crystal	symmetry	system	theory	remark	result	measured
HfZrTaNb$_{5}$S$_{12}$	P1	-	DFT-PBEsol	doubtful: the gap is so narrow that the bands may be inverted	electron band mass 0.42 m_0	-
chalcopyrite zinc tin nitride	-	biaxially strained by +1% in the (001) plane	AM05	-	lowest optical-branch frequency at the BZ center (negative for an imaginary mode) 145.0 cm⁻¹	-
ZrRuCl$_{6}$	P31m	-	rVV10	-	elastic stiffness c33 78.61 GPa; elastic stiffness c44 4.49 GPa; Poisson's ratio from the Hill-averaged bulk and shear moduli 0.290	-
TiCr2	Fd-3m	+3% biaxial strain in the (001) plane	DFT (LDA)	-	lowest optical-branch frequency at the BZ center (negative for an imaginary mode) 218.7 cm⁻¹	-
Cu3Au-type MnNi$_{3}$	-	(001) biaxial strain, ε$_{∥}$ = +1.6%, ε$_{⊥}$ = 0	HSE12s	doubtful	lowest optical-branch frequency at the BZ center (negative for an imaginary mode) 180.4 cm⁻¹	-
WTiV$_{2}$C$_{4}$	Pmm2	-	SevenNet-0 (machine-learned potential)	without LO-TO splitting	top zone-centre optical mode 626 cm⁻¹	-
YAgZn	P-6m2	-	DFT-HSE06	-	density of electronic states g(E) within roughly 0.4 eV on either side of the Fermi level 0.580 states/eV per atom	-
Cu$_{2}$HfSe$_{3}$	C2/m	-	PET-OMat-S (machine-learned potential)	-	bulk modulus 47 GPa	-
Lu8Si5C	I-4	-	DFT-r2SCAN	-	calculated density 8.716 g/cm^3; mean nearest-neighbour distance 2.649 Å; length of lattice vector a 8.296 Å; c 8.595 Å; mean first-shell distance at the Lu site 3.024 Å	-
AgSeF$_{6}$	Fm$\bar{3}$m	lattice parameters set to AgTeF$_{6}$ values	DFT-HSE06	-	computed band gap E$_{g}$ 0.00 eV	-
InGa$_{3}$P$_{3}$As	Amm2	+0.5% axial strain in the [001] direction	B1WC	-	computed smallest direct gap 1.760 eV	-
SnGeCO6	P312	-	revPBE0	-	lowest optical-branch frequency at the BZ center (negative for an imaginary mode) -525.8 cm⁻¹	-
InGaAl3As5	R3m	-	DFT-PBEsol	-	electron band mass 0.06 m_0	-
NbMoCN	P$\bar{6}$m2	-	LAK	-	atomic volume 11.1 A^3/atom	-
Ba$_{2}$AuP	Fm$\bar{3}$m	-	r²SCAN+SOC	-	electron band mass 0.17 m_0	-
BaYAgSe$_{3}$	Cmcm	-	DFT-HSE06	-	heat of formation -1.78 eV atom⁻¹	-
Rb$_{2}$BaCd$_{2}$O$_{4}$	C2/m	lattice parameters set to Cs$_{2}$BaCd$_{2}$O$_{4}$ values	MACE-MPA-0+D3(BJ) (machine-learned potential)	without LO-TO splitting	top zone-centre optical mode 441 cm⁻¹	-
MgLaNi2Zn2	P-3m1	-	DFT-PBEsol	-	atomic volume 17.2 A^3/atom	-
Hg$_{2}$Pb$_{2}$AsP$_{2}$Sb	C2	-	DFT-r2SCAN	without LO-TO splitting	top zone-centre optical mode 275 cm⁻¹	-
Mg$_{2}$Sc$_{2}$Ni	I4/mmm	-	MACE-MPA-0 (machine-learned potential)	-	lowest optical-branch frequency at the BZ center (negative for an imaginary mode) 96.58 cm⁻¹	-
Sc3ZnN	P63/m	-	DFT-r2SCAN	-	calculated density 4.098 g/cm^3; mean nearest-neighbour distance 2.312 Å; length of lattice vector a 6.158 Å; c 5.287 Å; average nearest-neighbor distance at the 6-coordinate N site 2.179 Å	-
CsCl-type cesium iodide	Pm$\bar{3}$m	-	HSE06+BSE	-	BSE refractive index at 589 nm 2.046	refractive index 1.84 (298 K, Na-activated)
barium hexafluorosilicate (BaSiF$_{6}$)	Fm$\bar{3}$m	-	DFT-PBEsol	-	electron band mass 0.61 m_0	-
LiLaRhSb	F-43m	-	DFT (LDA)	-	computed band gap E$_{g}$ 0.79 eV	-
Cu$_{3}$Al	P6$_{3}$/mmc	-	HISS+SOC	-	computed band gap E$_{g}$ 0.00 eV	-
RbAu$_{3}$S$_{2}$	P$\bar{3}$m1	-	DFT-PBEsol	-	heat of formation -0.42 eV atom⁻¹	-
YCoGa$_{5}$	P4/mmm	-	DFT-r2SCAN	-	atomic volume 16.9 A^3/atom	-
Sb2S3	P21/m	-	DFT-HSE06	-	calculated density 4.268 g/cm^3; mean nearest-neighbour distance 2.516 Å; length of lattice vector a 6.325 Å; lattice parameter b 3.851 Å; c 10.98 Å; lattice parameter β (conventional cell) 98.83 deg	Sb2S3 (Pnma): density 4.64 g/cm³ (288 to 298 K)
RbCsAg$_{3}$AuAs$_{2}$	Cm	-	HISS+SOC	-	computed smallest direct gap 1.524 eV; directionally averaged hole effective mass (harmonic mean) 0.437 m_0	-
Cd4SeSPo2	I-4	-	DFT-r2SCAN	-	atomic volume 32.2 A^3/atom	-
Sn$_{2}$Mo$_{2}$SSe$_{7}$	P3m1	lattice parameters set to Ti$_{2}$Mo$_{2}$SSe$_{7}$ values	rVV10	without LO-TO splitting	top zone-centre optical mode 390 cm⁻¹	-
K$_{2}$NaNbO$_{4}$	I$\bar{4}$	-	MGGAC	-	computed smallest direct gap 4.835 eV	-